Crystal	Case	Theory	Remark	Shortest bond from adsorbate O to surface Ti [Å]
EtCOOH adsorbed on bare TiN(100)	molecularly adsorbed at 0.86 per nm²	vdW-DF2	at best metastable, as a reacted form is lower in r2SCAN+rVV10	2.24